{"formula": "potassium titanium selenide KTiSe2", "sg": "R3m", "xc": "DFT-PBEsol", "lattice constant a [Å]": 3.734, "unit-cell parameter c [Å]": 22.85, "calculated density [g/cm3]": 4.421, "average nearest-neighbor distance [Å]": 2.744, "minimum first-shell distance around Se [Å]": 2.604, "longest Se–neighbour distance in the first coordination sphere [Å]": 2.612}
{"formula": "yttrium scandium aluminum nitride YScAlN3", "sg": "P3m1", "xc": "DFT-PBE", "lattice constant a [Å]": 3.209, "unit-cell parameter c [Å]": 7.774, "calculated density [g/cm3]": 4.858, "average nearest-neighbor distance [Å]": 2.230}